DFT results

alpha-cristobalite SiO₂ (101) surface carrying 4.9 × 10¹⁴ single silanols/cm², band of the bend of OH bonded to Si (mixed with the Si-O stretch of OH bonded to Si; motion of the slab's own bonds; 2 modes per cell) at the reacting site after the step O-Mo(NMe2)3* → O-MoH(NMe2)2* + MeN=CH2 (earlier: Mo(NMe2)4 binds at O-H and loses NMe2 as HNMe2), 1.6 nm² supercell by r2SCAN+rVV10 (remark: not checked against measurements; the product may have lower forms) => IR intensity per cell from the dynamic dipole normal to the surface 14 km/mol